Simulation summary

Calculations on the reaction Mo(CO)2(NO)* + H2 → MoH(CO)2(NO)* + H* (with that H on an atom that held the fragment) on β-Si3N4(0001) with 6.0 OH and 6.0 NH per nm², carrying the product of O-H* + Mo(MeCp)(CO)2(NO) → O-Mo(CO)2(NO)* + MeCpH (1.50 nm² cell) with r2SCAN+rVV10 (remark: the precursor's own reaction is doubtful; the slab has a lower form) yield a q_Bader of the reacting N atom at the transition state of -1.84 e and a q_Bader of the reacting Mo atom at the transition state of 1.67 e.
With r2SCAN+rVV10, we obtain for the reaction [C6H6N]H* + Ru(EtCp)2 → [C6H6N]Ru(EtCp)* + EtCpH (Ru(EtCp)2 = bis(ethylcyclopentadienyl)ruthenium) at a full inhibitor layer of aniline (bound by aniline → aniline*; 3.3 per nm²), less one molecule per cell, on amorphous HfO2 with 6.7 F per nm² (1.19 nm² cell) (remark: an unconfirmed saddle; one patch of a glass that a learned potential made; other bonds change too; the slab has a lower form) a q_Bader of the reacting N atom at the transition state of -1.13 e, a q_Bader of the reacting H atom at the transition state of 0.32 e, a q_Bader of the reacting Ru atom at the transition state of 0.76 e and a q_Bader of the reacting C atom at the transition state of -0.18 e.